lead zirconate (Pbam, no. 55), H at an interstitial site / DFT-r2SCAN (remark: this charge state isn't settled) / Bader charge of the H atom in charge state -3 -0.52 e